Formula & System & Functional & Remark & Relative energy of substitutional O, referenced to the most stable O state there [eV] & Relative energy of interstitial O, referenced to the most stable O state there [eV] \\
\hline
O diffusion along the coincidence interface of Rh(111) with TiN(001) & commensurate 16:11 interface supercell, rotated 4.3°, TiN strained 2.4%/-0.8% & r2SCAN & this method missed its lab check; an idealized interface & 0.00 & 0.15 \\